We ran r2SCAN+rVV10 on KZn2TlSb2 [P-3m1] and found that its E(VB) − E(VB−1) is 0.02 eV.
We ran DFT-r2SCAN on KLaMo<sub>2</sub>O<sub>8</sub> [P-3m1, No. 164] and found that its E(VB) − E(VB−1) is 0.00 eV.
When ScAsS [Pnma, No. 62] is calculated with DFT-r2SCAN, the E(VB) − E(VB−1) is 0.00 eV.
We ran DFT-r2SCAN on Na<sub>3</sub>GaH<sub>6</sub> [Cmc2<sub>1</sub>, No. 36] and found that its E(VB) − E(VB−1) is 0.50 eV.